When one water molecule incorporated either molecularly or dissociatively (two OH) in amorphous InZnO of composition In:Zn = 1:3 (Fermi level at the conduction band minimum, versus a gas-phase water molecule) is calculated with HSE (remark: a learned potential made the glass; not checked against measurements, and a related check on crystals missed; without dispersion), the site-to-site standard deviation of the formation energy at void-adjacent sites for the dissociated form (two OH), q = 0 is 0.32 eV.